DFT results

Task: estimate the r2SCAN result for InAl2Sb3 [Cmc21].
Answer: calculated VBM–CBM gap 1.08 eV

Q: What does r2SCAN give for Tl15Sr16AuBr32Cl16 [P2]?
A: The enthalpy of formation is -1.93 eV/atom.

Task: estimate the G0W0 from r²SCAN result for chalcopyrite beryllium silicon nitride.
Answer: calculated Eg^dir (G0W0+SOC) 5.73 eV and calculated Eg,dir − Eg (G0W0+SOC) 0.00 eV

Task: estimate the r²SCAN+rVV10 result for the (221) face of orthorhombic ErHoB8 [No. 65].
Answer: E_surf 2.44 J/m^2

Q: What does r2SCAN give for trigonal Pt2B [No. 164]?
A: The ρ_calc is 16.85 g/cm3, the atomization energy per atom is 6.04 eV/atom and the N(EF) is 0.296 per eV per atom.

Task: estimate the G0W0 from r²SCAN result for trigonal Li3SbAs2O9 [No. 147].
Answer: calculated Eg^G₀W₀ 6.18 eV

Q: What does r²SCANh give for RePTe [Pmn21]?
A: The average volume per atom is 18.6 A^3/atom.

In experiments on ZnIn2Se4 (I-4), the density is 5.44 g/cm³ (defect chalcopyrite).
Q: What does r²SCAN+rVV10 give for tetragonal zinc indium selenide [No. 82]?
A: The ρ_calc is 5.41 g/cm3, the energy relative to competing phases is -19 meV per atom and the atomization energy per atom is 3.28 eV/atom.